Calculated properties

AgMnO4 (silver permanganate) in P21/c, monoclinic was studied in HSE12s, where its theoretical VBM–CBM gap equals 1.47 eV.
MnRh3Zn4 in P4/mmm, tetragonal was studied in r2SCAN+rVV10, where its electronic density of states near the Fermi level (within about 0.4 eV) equals 0.450 states/eV per atom, its spin polarization near the Fermi level equals -13.32 % and its highest spin moment of any atom equals 3.927 μ_B.